Calculated properties

At the r2SCAN+rVV10 level, LaYSe₂ (R3̄m) shows a plasma frequency of 5.37 eV, a rms Fermi velocity of 7.48 ×10⁵ m/s, a resistivity times mean free path of 13.5 ×10⁻¹⁶ Ω m², a lowest plasma frequency of 5.30 eV, a highest plasma frequency of 5.51 eV and a resistivity times mean free path along best axis of 12.9 ×10⁻¹⁶ Ω m². At the DFT-r2SCAN level, CoRu₄Al₅ (P4/mmm) shows a plasma frequency of 5.67 eV, a rms Fermi velocity of 4.79 ×10⁵ m/s, a resistivity times mean free path of 8.52 ×10⁻¹⁶ Ω m², a lowest plasma frequency of 4.53 eV, a highest plasma frequency of 6.16 eV and a resistivity times mean free path along best axis of 7.19 ×10⁻¹⁶ Ω m².